Calculated properties

A Ga atom (neighbours O at 1.80, 1.85, 1.88 and 1.93 Å; nearest metal Ga at 2.76 Å; 2.39 Å from the defect) at an O vacancy (charge +2; the missing O was bonded to 2 Ga and 1 Zn; nearest metals Ga at 2.0 Å, Ga at 2.4 Å, Zn at 2.9 Å, Ga at 3.0 Å and Zn at 3.7 Å) in amorphous gallium-zinc oxide (2:1 Ga:Zn) was studied in HSE06 ΔSCF on r²SCAN geometries (remark: not checked against measurements; a learned potential made the glass; includes a lasting rearrangement of the glass; without the cell's charged background, about 0.2 eV higher per unit of positive charge), where its Ga 2p chemical shift in binding energy, referenced to the average of all Ga sites in the defect-free film equals 0.70 eV. Within LAK on r²SCAN geometries, an O atom (bonded to 1 In, 1 Ga and 1 Zn; 3.22 Å from the defect) at an O vacancy holding two H (charge 0; as two H on metals; the missing O was bonded to 3 In and 1 Zn; nearest metals In at 2.2 Å, Zn at 2.2 Å, In at 2.3 Å, In at 2.5 Å and Ga at 3.2 Å) in amorphous In-Ga-Zn oxide (In:Ga:Zn = 4:1:1) (remark: such values missed their lab check; a learned potential made the glass) is found to have a ¹⁷O C_Q of 4.77 MHz. Within r²SCAN+rVV10, the removal of one surface atom as H2O(g) on hydroxylated monoclinic ZrO2(001), with 7.5 bridging OH per nm², after adsorbing 5.6 HF per nm² (1.07 nm² cell) (remark: not checked against measurements; a lower structure may exist; a rebuilt layer, which a real surface needn't reach; an upper bound) is found to have a ΔE_rem (minimum over sites found, any ligands supplied by the surface) of 1.16 eV. An O atom (neighbours Ga at 1.85 Å (which has 4 O), In at 2.15 Å (5 O), In at 2.28 Å (6 O)) in a-InGaZnO (In:Ga:Zn = 3:2:1) (defect-free, quenched sample 6, 1 eV broadening, energy scale calibrated to ZnO's measured peak) was studied in LAK with a full core hole on r²SCAN geometries (remark: such values missed their lab check; a learned potential made the glass), where its O K-edge XANES onset energy at σ = 0.25 Mb equals 531.60 eV, its normalized first moment of the O K-edge XAS spectrum over 528–548 eV equals 538.19 eV, its energy of the 1st of 2 peaks in the oxygen K-edge X-ray absorption spectrum equals 533.3 eV and its E_peak (O K-edge XAS, 2nd of 2 peaks) equals 536.5 eV. The recoil ejection of F from the surface of F-covered GaN(0001), θ = 0.75 per top Ga atom (kick along the outward normal to the F atom, which has 2 F-Ga bonds to the surface and lies 0.50 Å below the highest atom, 1.05 nm² cell at 0 K) was studied in PBEsol on r²SCAN geometries (remark: not checked against measurements), where its energy required to fully detach neutral F without re-optimisation of any atomic positions equals 6.03 eV. An In atom (bonded to 4 O; to 5 O without the defect; 3.07 Å from the defect) at interstitial H (charge -1; as a hydroxyl; nearest metals In at 2.5 Å, In at 2.7 Å, In at 2.9 Å, In at 2.9 Å and In at 3.1 Å) in glassy In₂O₃ was studied in HSE06 on r²SCAN geometries (remark: such values missed their lab check, which had only other elements; a learned potential made the glass; the structure isn't a minimum in HSE06; it may ionize in a larger cell; metals trap two of the electrons, and in HSE06 such forms are almost never as stable as charge +1), where its C_Q (e²qQ/h) of ¹¹⁵In equals -258 MHz. a free pair of neutral phosphorus and iron atoms (lowest electronic state found, head-on collision, by centre-of-mass energy) was studied in scalar-relativistic CCSD(T) (remark: not checked against measurements), where its distance of closest approach at 3000 eV equals 0.3047 Å. Pd migration by the vacancy mechanism in RuTi (Pm-3m) (on Ti's site, paired with a vacancy of Ti) was studied in r2SCAN meta-GGA (remark: not checked against measurements; an upper bound; activation energies built on it missed their lab check), where its 3D migration barrier equals 2.56 eV and its highest saddle-point energy for solute jumps, relative to the most stable solute–vacancy pair equals 2.46 eV. the reaction dmap* → CH3N(CH2)CH2CH(CH3)O* + H* on Al/Cu-terminated θ-CuAl2(101) (dmap: 1-dimethylamino-2-propoxide) was studied in harmonic transition-state theory on RPBE//rev-vdW-DF2 (remark: the surface itself rearranges), where its log10 of the reverse rate coefficient in s⁻¹ per surface site at 300 °C, for unit coverages of the reacting species equals 1.9. Within HSE06 hybrid DFT, a substitutional indium defect (In_Al) near the interface of bixbyite In₂O₃(001) capped with amorphous Al₂O₃ (0.9 Å into the amorphous Al2O3 from interface 1, at a site bonded to 4 O) (remark: one site in one model) is found to have a net spin magnetic moment in charge state 0 of 0.00 μB, a shortest interatomic distance from the In atom to a bonded neighbour, O, charge state 0 of 2.001 Å and an intrinsic atomic orbital (IAO) partial charge of In in charge state 0 of 1.27 e. Within r2SCAN meta-GGA, Y-doped tetragonal (P42/nmc) HfO₂ with Y on 12.5% of cation sites and compensating vacancies on 3.12% of O sites (clamped to the polar phase's (111) plane at -2% biaxial strain, in its own lowest orientation, one quasi-random Hf28Y4O62 cell) (remark: the same calculation in r2SCAN+rVV10 missed its lab check; the tetragonal cell is distorted, and is tetragonal only on average) is found to have a mean static dielectric constant at fixed strain of 32.6, a clamped out-of-plane static dielectric constant, with the fourfold axis tilted about 55° from the normal of 42.2, a smallest eigenvalue of the static ε_r tensor at zero strain change of 24.6, an intermediate principal static κ at fixed strain of 28.8 and a maximum principal static dielectric constant, strain-clamped of 44.4. Within TASK, a Zn vacancy with added H near the interface of amorphous Al2O3 on ZnO(11-20) (2.3 Å into the ZnO from interface 1) (remark: one site in one model; one charge is only metastable; the same calculation in HSE06 missed its lab check) is found to have a Fermi level position above the ZnO VBM where the stable charge state changes between +2 and +1 of -0.43 eV and a Fermi level position above the ZnO VBM where the stable charge state changes between +1 and 0 of -0.22 eV. A Hf atom (bonded to 7 O at 1.99 to 2.43 Å; 2.7 Å from the defect's centre; 1.0 Å into the amorphous HfO2 from the interface) at interstitial H (charge +1; 0.7 Å into the amorphous HfO2 from the interface) in a stack of non-crystalline HfO₂ layer over a non-crystalline Al₂O₃ underlayer was studied in HSE06 hybrid DFT (remark: one small model of the interface; includes a wider rearrangement of the stack), where its ground-state IAO charge of Hf equals 1.59 e. near-interface oxygen vacancy in a-HfO₂/a-In₂O₃ (3.2 Å into the amorphous HfO2 from interface 1, at a site bonded to 3 Hf) was studied in r2SCAN meta-GGA (remark: one site in one model; shallow levels aren't counted; the defect moves or rebonds away from this site; a nearby site is lower; a lower state of another sort isn't counted; a lower structure may be missing), where its stable charge state across the a-In₂O₃ band gap equals 2 e. One impact of a neutral 50 eV Ar atom on Si(100)-(2×1):F with one F per dimer Si atom (incident at 55° from the normal, on a line that passes 1.84 Å from F 1.5 Å above the top and 1.23 Å from F 1.5 Å above the top, slab at 0 K, depths below the host's highest atom, negative above it) was studied in r²SCAN molecular dynamics (remark: one trajectory, not a mean), where its instantaneous slab kinetic energy (t = 421.3 fs) equals 10.17 eV, its instantaneous slab kinetic energy (t = 463.3 fs) equals 9.68 eV and its instantaneous slab kinetic energy (t = 505.3 fs) equals 9.58 eV. Within harmonic transition-state theory on optB88-vdW//rev-vdW-DF2, the conversion of Ta(CH₃O)₃(NH₂)* + H* to Ta(CH₃O)₂(NH₂)* + CH₃OH* on the N termination of ε-TaN(101̄1) (remark: the same calculation in rev-vdW-DF2 missed its lab check on barriers; a much lower path may exist; only an estimate, as no saddle converged) is found to have a log10(k_f/s⁻¹) at 200 °C, per site at unit coverages of -9.0, a log10(k_f/s⁻¹) at 300 °C, per site at unit coverages of -4.7, a log10(k_f/s⁻¹) at 400 °C, per site at unit coverages of -1.7 and a log10 of the reverse rate coefficient in s⁻¹ per surface site at 300 °C, for unit coverages of the reacting species of 9.5. An O atom (neighbours Ga at 1.80 Å (which has 4 O), In at 2.13 Å (5 O), In at 2.20 Å (5 O); 2.74 Å from the defect) at an O vacancy (charge 0; the missing O was bonded to 2 In and 2 Ga; nearest metals Ga at 1.8 Å, In at 1.9 Å, Ga at 2.4 Å, In at 2.6 Å and Ga at 3.4 Å) in underdense amorphous InGaZnO₄ of density 5.53 g/cm³ was studied in r²SCAN with a full core hole (remark: such values missed their lab check; a learned potential made the glass), where its O K-edge XANES onset shift (same atom, with defect minus without) equals 0.00 eV and its O K-edge absorption centroid shift relative to the same atom without the defect equals -0.26 eV. (CH₃)₂NNH₂* → CH₃N(CH₂)NH₂* + H* on Mo(110) precovered with 4.5 N(CH₃)₂/nm² (1.12 nm² cell) was studied in harmonic transition-state theory on rev-vdW-DF2 (remark: this method missed its lab check on clean surfaces' barriers; the barrier may be too high, as the path starts above the reactants' lowest state; the layer rearranges into a higher form than its reference, and a lower one may exist; may be too fast, as any rise to the separated fragments isn't counted), where its log10 of the reactive sticking probability at 300 °C, assuming no blocking by the layer equals -8.2. Within r2SCAN meta-GGA, interstitial O near the interfaces of the HfO₂/SiO₂ stack on Si(110) (4.0 Å into the amorphous HfO2 from interface 3, the second interface of SiO2 with HfO2, bonded to 2 Hf + 1 O at charge 0, bonded to 3 Hf at charge -2, Fermi level at the VBM of Si, against O2 molecules) (remark: one site in one model; the defect moves or rebonds away from this site; its depth differs with its charge; not checked against measurements) is found to have a formation energy for a defect charge of -2 of -3.08 eV. Within TASK, near-interfacial O_i defect in an a-ZrO₂/a-Al₂O₃ stack (5.3 Å into the amorphous ZrO2 from interface 1, bonded to 3 Zr at charge +2, bonded to 3 Zr at charge -2) (remark: one site in one model; shallow levels aren't counted; the defect moves or rebonds away from this site; its depth differs with its charge) is found to have an equilibrium charge state for E_F = E_VBM of a-ZrO₂ of 2 e and a stable charge q with the Fermi energy at the amorphous ZrO₂ conduction-band edge of -2 e. Within HISS, the F-decorated V_O near the interface of Hf₀.₅Zr₀.₅O₂/SiO₂/Si(001) (0.1 Å into the amorphous SiO2 from interface 2, the first interface of SiO2 with Hf0.5Zr0.5O2) (remark: one site in one model; not checked against measurements) is found to have an energy required to remove the F atom to a free neutral atom at fixed defect charge +1 of 7.11 eV, a BE relative to gas-phase atomic F (E_F − E_V = 0 in Si, positive = favorable binding) of 6.05 eV, a binding energy E_b with respect to a free F atom (E_F at Si mid-gap, E_b > 0 if bound) of 6.75 eV and an E_b vs. free F atom (E_F = E_C of Si, positive if bound) of 7.02 eV. Within RPBE on r²SCAN geometries, one impact of a neutral 25 eV O atom on pristine monoclinic HfO₂(1̄11) (incident along the normal, on a line that passes 0.80 Å from O 1.2 Å below the top and 1.59 Å from Hf 1.2 Å below the top, slab at 0 K, at the moment of the greatest force on the projectile) (remark: not checked against measurements; one trajectory, not a mean) is found to have a potential energy relative to the slab at rest and the projectile at infinity of 8.20 eV. HCOOH(ad) → HCOO(ad) + H(ad) on Cp/Rh(211) (Cp precoverage 1.7 × 10¹⁴ cm⁻²) (1.78 nm² cell) was studied in harmonic transition-state theory on optB88-vdW//rev-vdW-DF2 (remark: the same calculation in rev-vdW-DF2 missed its lab check on clean surfaces' barriers; the search may have missed a lower arrangement of the layer), where its decadic logarithm of the forward rate coefficient in s⁻¹ at 200 °C equals 11.7, its decadic logarithm of the forward rate coefficient in s⁻¹ at 300 °C equals 12.0, its decadic logarithm of the forward rate coefficient in s⁻¹ at 400 °C equals 12.1 and its log10 of the reverse rate coefficient in s⁻¹ per surface site at 300 °C, for unit coverages of the reacting species equals 3.1. Within rev-vdW-DF2, the reaction Ni(Me-amd)2* + O* → Ni(CH3NC(CH3)NCH2)(Me-amd)* + OH* on Ni(111) (Me-amd: N,N'-dimethylacetamidinate) (remark: this method missed its lab check; the barrier may be too low, as DFT didn't follow the whole path) is found to have a reaction barrier referenced to the separately adsorbed reactants of 1.10 eV. A vacancy of Ge next to a vacancy of O in alpha-quartz GeO2 (P3121) (charge +1, spin 1/2, about C1 symmetry, nucleus: Ge with 4 O at 1.70 to 1.92 Å, part of the defect, 4.25 Å from the atom with the most spin) was studied in r²SCAN on HSE06 geometries (remark: the isotropic part lacks core polarization), where its isotropic ⁷³Ge hyperfine constant equals 0.04 MHz and its uniaxial part (A∥ − A_iso)/2 of the Ge-73 hyperfine tensor equals -0.03 MHz. cyclo[C(O)CCHCH₂CHCCH₂CH₂]* on Pt(111) was studied in optB88-vdW//rev-vdW-DF2 (remark: the same calculation in rev-vdW-DF2 missed its lab check), where its E_form (ref. H₂O(g), CH₄(g), H₂(g)) equals 7.71 eV. Ti substituting for Al at the coincidence interface of Al3Sc(111) with N-terminated WC-type TaN(0001) (one solute atom per 0.87 nm², matched at 1:4 surface cells, rotated by 0°, TaN strained by -1.6% and -1.6%) was studied in r2SCAN meta-GGA (remark: not checked against measurements; an idealized interface, with no sites tried inside the TaN; a lower, rearranged form isn't counted), where its E_seg,min (from a substitutional site in bulk Al₃Sc, negative if bound) equals -1.18 eV. A surface O atom (bonded to 3 La, and to Al of the adsorbate; 0.3 Å below the adsorbate-free surface's top heavy atom; one of 2 alike) beside the adsorbed product of the step O-H* + O-AlMe(OiPr)* → (O)2Al(OiPr)* + CH4 (earlier: AlMe2(OiPr) monomer binds at O-H and loses Me as CH4) on hydroxylated (0001) surface of hexagonal La₂O₃ with 10.0 OH groups per nm² (coverage 0.83 per nm²) was studied in PBEsol ΔSCF on r²SCAN+rVV10 geometries (remark: its lab check passed, but had no case like this; one of several forms of this termination; the surface is metastable, as it has a lower form; the product may have lower forms; a little less sure, as it converged slowly), where its O 1s binding energy (referenced to the vacuum level of the adsorbate-free surface, calibrated to one measured line) equals 532.88 eV. Within r²SCAN ΔSCF, a Ga atom (neighbours O at 1.78, 1.85, 1.91 and 1.96 Å; nearest metal In at 3.10 Å; 1.64 Å from the defect) at an O vacancy (charge +2; the missing O was bonded to 3 Ga; nearest metals Ga at 1.6 Å, Ga at 2.4 Å, Ga at 3.1 Å, In at 3.3 Å and Ga at 3.6 Å) in amorphous indium-gallium oxide (1:5 In:Ga) (remark: not checked against measurements; a learned potential made the glass; includes a lasting rearrangement of the glass; without the cell's charged background, about 0.2 eV higher per unit of positive charge) is found to have a Ga 2p chemical shift in binding energy, referenced to the average of all Ga sites in the defect-free film of 0.16 eV. the reaction Ru(EtCp)2* → Ru(cyclo[C(CHCH3)CHCHCHCH])(EtCp)* + H* on Ru(0001) was studied in harmonic transition-state theory on rev-vdW-DF2 (remark: this method missed its lab check on barriers; an adsorbate's ring lies on the surface, and has nearly left its metal), where its log10 of the reverse rate coefficient in s⁻¹ per surface site at 300 °C, for unit coverages of the reacting species equals -7.9. Within RPBE//rev-vdW-DF2, the decomposition Al(C₂H₅)₂* → Al(C₂H₅)* + C₂H₅* on CuAl(001) in its η2 phase (Al/Cu-terminated, axes b < c < a) is found to have an activation energy from the adsorbed reactant of 0.31 eV. Within HSE06-D3(BJ)//r²SCAN+rVV10 with a CCSD(T) cluster correction, the reaction Ge-O-H* + GaMe3 → Ge-O-GaMe2* + CH4 (next cycle's ligand exchange; following O-H* + GeCl4 → O-GeCl3* + HCl and then O-GeCl3* + H2O → O-GeCl2(OH)* + HCl and then O-GeCl2(OH)* + H2O → O-GeCl(OH)2* + HCl and then O-GeCl(OH)2* + H2O → O-Ge(OH)3* + HCl; the grafted Ge is bonded to one O of the surface) on α-cristobalite SiO2(101) with 4.9 single silanols per nm² (1.63 nm² cell) (remark: not checked against measurements) is found to have a binding energy of the reactant to the surface (negative if bound) of -0.88 eV, an overall reaction energy ΔE (isolated reactants → isolated products) of -1.42 eV, a reaction energy from isolated reactants to adsorbed products (before desorption) of -1.65 eV and an energy change on desorption of the product molecule (adsorbed → gas) of 0.23 eV.